DFT results

| Compound | Space group | Theory | Onset of direct absorption at 1 per μm [eV] | Calculated onset above band gap [eV] | Onset of direct absorption at 10 per μm [eV] | Direct absorption at 589 nm [per μm] | Efficiency of an ideal solar cell 0.5 μm thick by direct absorption [%] |
|---|---|---|---|---|---|---|---|
| C13H15ClMoO3 | P-1 | r2SCAN+rVV10 shifted to the HSE06 gap | 3.26 | 0.00 | 3.30 | 0.00 | 1.9 |